First-principles data

Rh on Hf's site in monoclinic HfO2 [P21/c] (charge +1, spin 1, about C1 symmetry) was studied in r2SCAN on HSE06 geometries, where its N↑ − N↓ summed over all Hf atoms equals 0.00 electrons, its N↑ − N↓ summed over all O atoms equals 0.91 electrons and its N↑ − N↓ summed over all Rh atoms equals 1.08 electrons.